Simulation summary

1. ordered Ta0.5Nb0.5N (P-3m1): GGA-PBEsol calculated band gap 0.00 eV